r2SCAN predicts that an O atom (bonded to 1 In, 1 Ga and 2 Zn at 1.85 to 2.32 Å) in amorphous In-Ga-Zn-O (In:Ga:Zn = 4:1:1) (melt-quench model no. 3, without defects) (remark: such values missed their lab check; a learned potential made the glass) has a C_Q (e²qQ/h) of ¹⁷O of -3.25 MHz and a η (EFG) of 0.79.

r²SCAN+rVV10 gives MoCl5 adsorbed on a full inhibitor layer of trimethoxy(phenyl)silane (bound by SiPh(OMe)3 → SiC9H13O3* + ½ H2; 1.3 per nm²), less one molecule per cell, on bare Mo(110) (1.54 nm² cell) (remark: not checked against measurements; a better pose may have been missed; the adsorbed precursor is ionized, so this holds only at about one per cell) an E_ads of the molecule (negative = bound) of -1.32 eV.

r²SCAN+rVV10 predicts that a surface Hf atom (bonded to 6 O, and to Cl of the adsorbate; 0.9 Å below the adsorbate-free surface's top heavy atom) beside the adsorbed product of the step SiMe3Cl → SiMe3* + Cl* on HfO₂(1̄11) (monoclinic, clean surface) (0.76 nm⁻² coverage) (remark: the product may have lower forms) has a smallest bonded Hf–O distance of 2.09 Å, a Hf-O bond length (max) of 2.34 Å and a r(Hf_surf–Cl_ads) of 2.44 Å.

r2SCAN predicts that Si-site Hg (Hg_Si) in alpha-quartz SiO₂ (net magnetization 1 μB (q = -1), 0 μB (q = -2), metastable geometry for q = -1) has a generalised configuration coordinate offset ΔQ between the -1 and -2 charge states of 3.67 amu^½ Å and a peak atomic displacement for the -1/-2 charge-state pair of 0.33 Å.

PBEsol ΔSCF on r²SCAN+rVV10 geometries predicts that an F atom (bonded to Ga of the surface; F-surface Ga 1.86 Å) of reacted NF3 (split into NO (with O from the slab, on O), F (on In and Zn) and 2 × F (on Ga)) on clean surface of InGaZnO₄ in the amorphous phase (0.86 nm⁻² coverage) (remark: not checked against measurements; one small patch, and a learned potential made the glass; other products may be lower) has a ΔEB(F 1s) relative to N-bonded F in NF₃ gas of -4.69 eV.

harmonic transition-state theory on RPBE//rev-vdW-DF2 gives the elementary step SiClI* → SiI* + Cl* over the silicon-terminated (021) facet of C49-phase TiSi₂ (axis convention a < c < b) (remark: the saddle has no imaginary mode on a rigid slab; the surface itself rearranges) a log10(k1/s⁻¹), forward step, T = 200 °C of 7.8, a log10(k1/s⁻¹), forward step, T = 300 °C of 8.6, a log10(k1/s⁻¹), forward step, T = 400 °C of 9.1 and a common logarithm of the rate constant of the back reaction in s⁻¹ per site, at 300 °C and unit coverages of 3.4.

r²SCAN+rVV10 predicts that Mo(CO)6 adsorbed on a full inhibitor layer of methanesulfonic acid (bound by MeSO3H + OH* → CH3SO3* + H2O; 3.6 per nm²), less one molecule per cell, on amorphous Al₂O₃ with 7.2 OH/nm² (A = 1.11 nm² per cell) (remark: not checked against measurements; one patch of a glass that a learned potential made; the slab has a lower form) has an E_ads of the molecule (negative = bound) of -0.75 eV.

PBE0-D3(BJ) on r²SCAN+rVV10 geometries gives the reaction Si-O + HF → Si-F + H-O of one molecule with one Si-O bond in OH-containing amorphous SiO₂ (OH/Si molar ratio 1/6, cell composition Si₃₆O₇₅H₆) (one representative site, d(Si–O) = 1.62 Å, ∠Si–O–Si = 131°, attacked Si bound to 4 O, leaving O to 2 Si) (remark: the same calculation in r2SCAN+rVV10 missed its lab check on reaction energies; the glass is a bond-switching model; the attacked bond doesn't fully break) a ΔEr with respect to the isolated gas molecule and the empty glass host (exothermic if < 0) of 0.31 eV.

rev-vdW-DF2 predicts that the dissociation of adsorbed CHOH into adsorbed CH and OH on the Si-terminated NiSi₂(111) surface (remark: not checked against measurements) has an energy of reaction with all species adsorbed separately of -1.20 eV.

transition-state theory on r²SCAN+rVV10 predicts that the reaction SiH4(g) → SiH3* + H* (dissociative adsorption) at the two atoms of one dimer (bare Si and bare Si) on 2×1-reconstructed Si(001), otherwise Br-terminated (A = 2.36 nm² per surface cell) (remark: this method missed its lab check on barriers) has a common logarithm of the barrier-crossing frequency per free site, in s⁻¹, from the gas at 1 Torr and 400 °C of 4.6, a common logarithm of the barrier-crossing frequency per free site, in s⁻¹, from the gas at 1 Torr and 600 °C of 4.2, a common logarithm of the barrier-crossing frequency per free site, in s⁻¹, from the gas at 1 Torr and 800 °C of 4.0, a common logarithm of the barrier-crossing frequency per free site, in s⁻¹, from the gas at 1 Torr and 1000 °C of 3.9, a log10[k(400 °C)/s⁻¹], starting from the adsorbed state of 10.8 and a log10[k(600 °C)/s⁻¹], starting from the adsorbed state of 11.2.

harmonic transition-state theory on rev-vdW-DF2 predicts that the reaction C2H5* → CH3* + CH2* on Ru(10-11) (remark: this method missed its lab check on barriers) has a log10(k1/s⁻¹), forward step, T = 200 °C of 4.0, a log10(k1/s⁻¹), forward step, T = 300 °C of 5.6, a log10(k1/s⁻¹), forward step, T = 400 °C of 6.8 and a common logarithm of the rate constant of the back reaction in s⁻¹ per site, at 300 °C and unit coverages of -0.2.

r2SCAN predicts that an O atom (bonded to 2 Ga and 1 Zn; to 1 Ga and 2 Zn without the defect; 2.53 Å from the defect) at interstitial H (charge -1; as H on metal; nearest metals Zn at 1.6 Å, In at 2.2 Å, Ga at 2.2 Å, Ga at 3.3 Å and Zn at 3.6 Å) in amorphous In-Ga-Zn oxide (In:Ga:Zn = 1:2:1) (remark: such values missed their lab check; a learned potential made the glass; usually not the lowest form at this charge; includes a lasting rearrangement of the glass) has a C_Q (e²qQ/h) of ¹⁷O of 5.19 MHz and a η (EFG) of 0.42.